Simulation summary

AuAlTe₂ [R3m, #160], (112̄0) facet, d_slab = 8.9 Å / revPBE+D3(BJ) (remark: doubtful: it includes the strain energy of another functional's geometry) / surface energy per unit area: 0.25 J/m2
L10 FePt [P4/mmm, #123], (101) facet, d_slab = 17.5 Å / WC / calculated bandgap energy: 0.00 eV
Rb₄ClF₃ [Pm3̄m, #221] / SevenNet-0 (machine-learned potential) / Hill shear modulus: 11.51 GPa / VRH Young's modulus: 28.67 GPa / maximum zone-centre vibrational frequency of the computational cell: 188.0 cm-1 / enthalpy of mixing ΔH_mix from the Fm3̄m end members RbF and RbCl: 73.63 meV/atom / ν_VRH: 0.245 / polycrystalline P-wave velocity: 3.254 km/s
HfTiN [Pmn2₁, #31] / DFT-PBEsol / unit cell dimension a: 3.118 Å / b lattice parameter: 5.142 Å / lattice constant c: 5.072 Å / D_calc: 9.817 g/cc / mean nearest-neighbour distance: 2.123 Å / smallest interatomic separation: 2.085 Å
HfNbC₂ [P4/mmm, #123], (110) facet, d_slab = 9.1 Å / DFT (LDA) (remark: doubtful: it includes the strain energy of another functional's geometry) / surface energy per unit area: 1.86 J/m2
InGa₂Al₂As₄P [Cm, #8] / MACE-MPA-0 (machine-learned potential) / ΔEf: -0.39 eV atom⁻¹
Mg₅Ge [R32, #155], neutral point defect V_Mg (next to 3 Ge and 9 Mg), Mg-rich case, periodic cell with 24 atoms / DFT (LDA) (remark: doubtful) / E_f: 0.41 eV
TiTaAlC [P-3m1], (11-20) surface, 7.7 Å film / DFT-r2SCAN / average DOS within approximately ±0.2 eV of the Fermi level: 0.539 states/eV per atom
LiAgTe [F4̄3m, #216], (110) facet, d_slab = 6.9 Å / PBE+D3(BJ) / E_vac − E_VBM: 4.37 eV
GaAl2N3 [Cm], neutral Ga vacancy (site 2 of 2), 24-atom cell / DFT-PBE / mean outward NN displacement Δr around the defect: 0.161 Å / max. displacement of host atoms: 0.194 Å
RuCo₃Al₄ [P4/mmm, #123], (110) facet, d_slab = 4.1 Å / DFT-PBEsol / average DOS within approximately ±0.2 eV of the Fermi level: 1.568 states/eV per atom
HfZr2S5Se [P3m1], Br substituting for Se, 1 in 4 / optB86b-vdW / calculated widest band gap in the vicinity of the Fermi level: 0.510 eV / calculated energy gap between occupied and unoccupied states: 0.000 eV
Gd₄LuSc₃O₁₂ [P1̄, #2] / SevenNet-l3i5 (machine-learned potential) / vt (polycrystal): 3.162 km/s / Debye temperature ΘD from the average sound velocity: 446.2 K
ZrTi2C3 [P-3m1], P substituting for C (next to 3 Ti and 3 Zr), 1 in 12 / optB88-vdW (remark: doubtful: it includes the strain energy of another functional's geometry) / ΔE_sub: 0.75 eV
CdSe [P6₃/mmc, #194] / PBEsol+D3(BJ) (remark: doubtful) / average DOS within approximately ±0.4 eV of the Fermi level: 0.061 states/eV per atom
VSnSe4 [P2/m] / PBE+D3(BJ) / net magnetization: 0.13 Bohr magnetons per atom
ordered ZrAs₁.₅P₀.₅ [Pm, #6] / DFT-PBE / unit cell dimension a: 6.769 Å / b lattice parameter: 3.669 Å / lattice constant c: 9.045 Å / β (conventional cell): 90.26 degrees
RuO2 [P42/mnm], Bi substituting for Ru, 12.5% Bi / DFT-PBEsol / average DOS within approximately ±0.4 eV of the Fermi level: 0.632 states/eV per atom
SnGe₂SeTe₂ [P3m1, #156], (112̄0) facet, d_slab = 8.5 Å / DFT (LDA) / surface energy per unit area: 0.41 J/m2
SnSi₂Ge₃ [Imm2, #44], (010) facet, film thickness: 6.1 Å, termination: H / DFT-PBEsol / surface formation energy with respect to the bulk and H₂ molecules: 0.265 J/m2
CdHfRe₂Fe₂ [Pm, #6] / DFT-r2SCAN / net magnetization: 0.67 Bohr magnetons per atom
TiS [P6̄m2, #187] / BLYP (remark: doubtful) / average DOS within approximately ±0.2 eV of the Fermi level: 0.234 states/eV per atom
SnGeSi4O12 [C222] / DFT-PBEsol / ΔEf: -2.40 eV atom⁻¹
In₂AlGaN₄ [Pm, #6] / GLLB-SC / average electron effective mass: 0.17 m_0
TiSiC₂ [R3m, #160], (112̄0) facet, d_slab = 6.3 Å / DFT-PBE / E_vac − E_VBM: 3.94 eV
CdZn₂Te₂Se [P3m1, #156] / PET-OMat-S+D3(BJ) (machine-learned potential) / ΔEf: -0.41 eV atom⁻¹
Hf₂ZrS₂Se₄ [Cm, #8], two-dimensional (2D) nanosheet, layer number N = 1 / DFT-HSE06 / E_vac − E_VBM: 6.30 eV
Pt₃SeS₅ [P3m1, #156], neutral point defect S_Se, 36-atom supercell / r2SCAN+rVV10 / average DOS within approximately ±0.4 eV of the Fermi level: 0.106 states/eV per atom
ordered Ga₀.₇₅Al₀.₂₅P [P4̄m2, #115], point defect Si_P (next to 4 Ga), 1/16 substitution / PBE+D3 (remark: doubtful) / total spin moment per cell: 0.004 μ_B / maximum local spin moment: 0.001 μ_B
ordered Cd₀.₅Zn₀.₅S [P3m1, #156], (112̄0) facet, d_slab = 7.9 Å / WC / E_vac − E_CBM: 3.74 eV
ordered Ge₀.₂₅Si₀.₇₅ [C2, #5], (100) facet, film thickness: 13.5 Å, termination: H / DFT-PBEsol (remark: doubtful) / average DOS within approximately ±0.2 eV of the Fermi level: 0.034 states/eV per atom
SiC [P3m1, #156], point defect N_C (site 3 of 5), 1/20 substitution / PW91 (remark: doubtful) / total spin moment per cell: 0.121 μ_B / maximum local spin moment: 0.005 μ_B